DFT results

According to transition-state theory on PBEsol, an isolated Sb adatom on single-layer MoS2 (remark: the same calculation in r2SCAN+rVV10 missed its lab check on barriers; the search for paths was incomplete; a saddle lies slightly off the traced path; assumes that the spin changes freely along the path; the prefactor is assumed, and may be tenfold off) has a rate constant k_hop(25 °C) per path, easiest direction of 6.4e+08 s⁻¹, a rate constant k_hop(100 °C) per path, easiest direction of 5e+09 s⁻¹, a rate constant k_hop(250 °C) per path, easiest direction of 5.8e+10 s⁻¹ and a rate constant k_hop(400 °C) per path, easiest direction of 2.4e+11 s⁻¹.
According to transition-state theory on r²SCAN+rVV10, a single Co adatom on the Mo(110) surface whose outermost layer is one-quarter W (remark: not checked against measurements; functionals disagree on its spin; the added element's arrangement is assumed) has a rate constant k_hop(25 °C) per path, easiest direction of 6100 s⁻¹, a rate constant k_hop(100 °C) per path, easiest direction of 340000 s⁻¹, a rate constant k_hop(250 °C) per path, easiest direction of 3.2e+07 s⁻¹ and a rate constant k_hop(400 °C) per path, easiest direction of 4.1e+08 s⁻¹.
At the transition-state theory on r²SCAN+rVV10 level, a single Ru adatom on one layer of pseudomorphic Pt on Ru(0001) (remark: not checked against measurements; the added element's arrangement is assumed; only a scale, as the barrier is under 3 kT) shows a rate constant k_hop(250 °C) per path, easiest direction of 1.3e+11 s⁻¹ and a rate constant k_hop(400 °C) per path, easiest direction of 2.3e+11 s⁻¹.
At the transition-state theory on rev-vdW-DF2 with r²SCAN+rVV10's prefactor level, a single N adatom on bare AlN(10-10) (remark: the same calculation in r2SCAN+rVV10 missed its lab check on barriers; assumes that the spin changes freely along the path) shows a rate constant k_hop(25 °C) per path, easiest direction of 3.5e-17 s⁻¹, a rate constant k_hop(100 °C) per path, easiest direction of 3.4e-11 s⁻¹, a rate constant k_hop(250 °C) per path, easiest direction of 0.00022 s⁻¹ and a rate constant k_hop(400 °C) per path, easiest direction of 1.4 s⁻¹.
At the transition-state theory on PBEsol with r²SCAN+rVV10's prefactor level, a phosphorus adatom on copper (111) (remark: the same calculation in r2SCAN+rVV10 missed its lab check on barriers; only a scale, as the barrier is under 3 kT) shows a rate constant k_hop(25 °C) per path, easiest direction of 2.7e+11 s⁻¹, a rate constant k_hop(100 °C) per path, easiest direction of 4.7e+11 s⁻¹, a rate constant k_hop(250 °C) per path, easiest direction of 9e+11 s⁻¹ and a rate constant k_hop(400 °C) per path, easiest direction of 1.3e+12 s⁻¹.
At the transition-state theory on RPBE with r²SCAN+rVV10's prefactor level, a single Au adatom on Au(111) at +1.5% biaxial strain (remark: not checked against measurements; only a scale, as the barrier is under 3 kT) shows a rate constant k_hop(250 °C) per path, easiest direction of 8.5e+10 s⁻¹ and a rate constant k_hop(400 °C) per path, easiest direction of 1.6e+11 s⁻¹.
At the transition-state theory on RPBE with r²SCAN+rVV10's prefactor level, a single Ru adatom on one layer of pseudomorphic Nb on W(110) (remark: not checked against measurements; the added element's arrangement is assumed) shows a rate constant k_hop(25 °C) per path, easiest direction of 220 s⁻¹, a rate constant k_hop(100 °C) per path, easiest direction of 22000 s⁻¹, a rate constant k_hop(250 °C) per path, easiest direction of 4.1e+06 s⁻¹ and a rate constant k_hop(400 °C) per path, easiest direction of 7.5e+07 s⁻¹.
According to transition-state theory on PBEsol with r²SCAN+rVV10's prefactor, a molybdenum adatom on tantalum (110) (remark: the same calculation in r2SCAN+rVV10 missed its lab check on barriers) has a rate constant k_hop(25 °C) per path, easiest direction of 97 s⁻¹, a rate constant k_hop(100 °C) per path, easiest direction of 12000 s⁻¹, a rate constant k_hop(250 °C) per path, easiest direction of 3.1e+06 s⁻¹ and a rate constant k_hop(400 °C) per path, easiest direction of 6.6e+07 s⁻¹.
At the transition-state theory on rev-vdW-DF2 with r²SCAN+rVV10's prefactor level, W on 1L 1T-HfS2 (one adsorbed atom) (remark: the same calculation in r2SCAN+rVV10 missed its lab check on barriers) shows a rate constant k_hop(25 °C) per path, easiest direction of 6.1e-05 s⁻¹, a rate constant k_hop(100 °C) per path, easiest direction of 0.15 s⁻¹, a rate constant k_hop(250 °C) per path, easiest direction of 1000 s⁻¹ and a rate constant k_hop(400 °C) per path, easiest direction of 140000 s⁻¹.
According to transition-state theory on RPBE with r²SCAN+rVV10's prefactor, a molybdenum adatom on niobium (100) (remark: the same calculation in r2SCAN+rVV10 missed its lab check on barriers; the saddle is unconfirmed) has a rate constant k_hop(25 °C) per path, easiest direction of 6.2e-09 s⁻¹, a rate constant k_hop(100 °C) per path, easiest direction of 9.8e-05 s⁻¹, a rate constant k_hop(250 °C) per path, easiest direction of 6.0 s⁻¹ and a rate constant k_hop(400 °C) per path, easiest direction of 2700 s⁻¹.
According to transition-state theory on rev-vdW-DF2 with r²SCAN+rVV10's prefactor, a single C adatom on uncoated GaN(10-10) (remark: the same calculation in r2SCAN+rVV10 missed its lab check on barriers; the adatom is metastable, as it's lower once it enters or rearranges the surface; the prefactor is assumed, and may be tenfold off) has a rate constant k_hop(25 °C) per path, easiest direction of 4.7e-30 s⁻¹, a rate constant k_hop(100 °C) per path, easiest direction of 1.4e-21 s⁻¹, a rate constant k_hop(250 °C) per path, easiest direction of 6.2e-12 s⁻¹ and a rate constant k_hop(400 °C) per path, easiest direction of 1.4e-06 s⁻¹.
At the transition-state theory on RPBE with r²SCAN+rVV10's prefactor level, a single Ru adatom on uncoated ZrN(100) (remark: the same calculation in r2SCAN+rVV10 missed its lab check on barriers; the program warned about an electronic state) shows a rate constant k_hop(25 °C) per path, easiest direction of 1.6e-08 s⁻¹, a rate constant k_hop(100 °C) per path, easiest direction of 0.00018 s⁻¹, a rate constant k_hop(250 °C) per path, easiest direction of 7.5 s⁻¹ and a rate constant k_hop(400 °C) per path, easiest direction of 2700 s⁻¹.
At the transition-state theory on r²SCAN+rVV10 level, a single Cu adatom on graphene under 3% of biaxial tension (remark: this method missed its lab check on barriers; only a scale, as the barrier is under 3 kT) shows a rate constant k_hop(25 °C) per path, easiest direction of 1.3e+12 s⁻¹, a rate constant k_hop(100 °C) per path, easiest direction of 1.4e+12 s⁻¹, a rate constant k_hop(250 °C) per path, easiest direction of 1.5e+12 s⁻¹ and a rate constant k_hop(400 °C) per path, easiest direction of 1.6e+12 s⁻¹.
At the transition-state theory on r²SCAN+rVV10 with RPBE's prefactor level, one adsorbed Ru atom on a (0001)-oriented Co substrate compressed by 3% along both in-plane directions (remark: not checked against measurements; only a scale, as the barrier is under 3 kT) shows a rate constant k_hop(25 °C) per path, easiest direction of 5.4e+11 s⁻¹, a rate constant k_hop(100 °C) per path, easiest direction of 7e+11 s⁻¹, a rate constant k_hop(250 °C) per path, easiest direction of 9.4e+11 s⁻¹ and a rate constant k_hop(400 °C) per path, easiest direction of 1.1e+12 s⁻¹.
At the transition-state theory on r²SCAN+rVV10 with PBEsol's prefactor level, a single Ru adatom on Pd(100) (remark: this method missed its lab check on barriers; the slab's magnetism may be an artefact) shows a rate constant k_hop(25 °C) per path, easiest direction of 1.6e-07 s⁻¹, a rate constant k_hop(100 °C) per path, easiest direction of 0.0012 s⁻¹, a rate constant k_hop(250 °C) per path, easiest direction of 32 s⁻¹ and a rate constant k_hop(400 °C) per path, easiest direction of 9000 s⁻¹.
At the transition-state theory on rev-vdW-DF2 with r²SCAN+rVV10's prefactor level, a single Ge adatom on uncoated TiN(100) (remark: the same calculation in r2SCAN+rVV10 missed its lab check on barriers) shows a rate constant k_hop(25 °C) per path, easiest direction of 1.3 s⁻¹, a rate constant k_hop(100 °C) per path, easiest direction of 370 s⁻¹, a rate constant k_hop(250 °C) per path, easiest direction of 230000 s⁻¹ and a rate constant k_hop(400 °C) per path, easiest direction of 8e+06 s⁻¹.